Calculated properties

According to vdW-DF2, a freestanding sheet of ZnBi₂Te₄ has an electron affinity of 4.95 eV.

At the HSE06 level, a freestanding sheet of Bi₄Sb₂Se₉ shows an electron affinity of 4.84 eV.

At the HSE06 level, a sheet of WMoS2Se2 (+3.2% biaxial strain in its plane) (remark: doubtful) shows an electron affinity of 4.15 eV.

According to revPBE, a freestanding sheet of germanium monosulfide has an electron affinity of 3.05 eV.

At the HSE06@PBE level, a freestanding sheet of WMoSe₄ (using the WMoS₄ cell parameters) shows an electron affinity of 3.34 eV.

At the HSE06@PBE level, a freestanding sheet of platinum dioxide shows an electron affinity of 4.97 eV.

At the r2SCAN level, a freestanding sheet of Mo₄S₃O₅ (remark: doubtful) shows an electron affinity of 4.55 eV.

At the PBEsol level, a freestanding sheet of BiSb₃Se₆ shows an electron affinity of 4.98 eV.

According to LDA, a sheet of In3GaTe4 (+3% biaxial strain in its plane) has an electron affinity of 4.80 eV.

At the PBE0@PBE level, a freestanding sheet of indium monotelluride shows an electron affinity of 3.23 eV.

At the LDA level, a sheet of BiSb3S6 shows an electron affinity of 5.38 eV.

At the PBE0@PBE level, a freestanding sheet of AsSbSe₂Te (remark: doubtful) shows an electron affinity of 4.13 eV.